Computed values

1. Hf$_2$Ta$_2$Se$_7$Te (Pm): LDA electronic density of states near the Fermi level (within about 0.4 eV) 0.398 states/eV per atom
2. LaPt$_2$PdSi$_2$ (C2/m), gold substituting for platinum (Au$_{\mathrm{Pt}}$), 1 of 8 replaced: optB88-vdW electronic density of states near the Fermi level (within about 0.4 eV) 0.496 states/eV per atom
3. Zn7Al (Fm-3m): HSE06 electronic density of states near the Fermi level (within about 0.4 eV) 0.268 states/eV per atom
4. mitrofanovite Pt$_3$Te$_4$, rhenium substituting for platinum (Re$_{\mathrm{Pt}}$) (next to 3 Pt and 3 Te), 1 of 12 replaced: r²SCAN+SOC electronic density of states near the Fermi level (within about 0.4 eV) 0.351 states/eV per atom
5. TiPt$_3$S$_8$ (P$\bar{3}$m1), neutral sulfur-site vacancy (V$_{\mathrm{S}}$) (site 2 of 4), periodic cell with 48 atoms: rVV10 electronic density of states near the Fermi level (within about 0.4 eV) 0.251 states/eV per atom
6. Ru$_2$Ni (Cmcm), gold substituting for nickel (Au$_{\mathrm{Ni}}$), 1 of 12 replaced: SG4 electronic density of states near the Fermi level (within about 0.4 eV) 1.119 states/eV per atom
7. Zr$_4$NbAu$_3$ (P4/mmm): r2SCAN electronic density of states near the Fermi level (within about 0.4 eV) 1.046 states/eV per atom
8. TiAu$_4$ (C2/m): optB88-vdW electronic density of states near the Fermi level (within about 0.4 eV) 0.770 states/eV per atom
9. AgAu$_3$Cu$_2$Sn$_2$ (Pm), neutral copper-site vacancy (V$_{\mathrm{Cu}}$) (next to 1 Ag, 3 Au, 2 Cu and 4 Sn), periodic cell with 32 atoms: HISS electronic density of states near the Fermi level (within about 0.4 eV) 0.261 states/eV per atom
10. MgPt$_4$PdSb (P4/mmm), neutral platinum-site vacancy (V$_{\mathrm{Pt}}$), periodic cell with 28 atoms: AM05 electronic density of states near the Fermi level (within about 0.4 eV) 0.456 states/eV per atom
11. AuAsTe (P21/c): r2SCAN electronic density of states near the Fermi level (within about 0.4 eV) 0.236 states/eV per atom
12. HfZr$_5$N$_3$ (Cmmm), neutral zirconium-site vacancy (V$_{\mathrm{Zr}}$) (site 2 of 4), periodic cell with 36 atoms: PBEsol electronic density of states near the Fermi level (within about 0.4 eV) 0.578 states/eV per atom
13. MgIn$_5$Se$_8$ (I$\bar{4}$m2): HSE06 electronic density of states near the Fermi level (within about 0.4 eV) 0.196 states/eV per atom
14. Ti$_3$Pt$_2$Zn (Pmma), zirconium substituting for titanium (Zr$_{\mathrm{Ti}}$) (next to 4 Pt, 4 Ti and 4 Zn), 1 of 12 replaced: HSE06 electronic density of states near the Fermi level (within about 0.4 eV) 0.377 states/eV per atom, spin polarisation in the vicinity of the Fermi level 15.58 %
15. TiTaNbRu$_3$ (P4mm), neutral antisite tantalum on the ruthenium sublattice (Ta$_{\mathrm{Ru}}$) (next to 4 Nb, 5 Ru and 4 Ta), periodic cell with 24 atoms: TM electronic density of states near the Fermi level (within about 0.4 eV) 0.676 states/eV per atom
16. AuCu$_5$Ga$_2$ (I4/mmm): HISS electronic density of states near the Fermi level (within about 0.4 eV) 0.227 states/eV per atom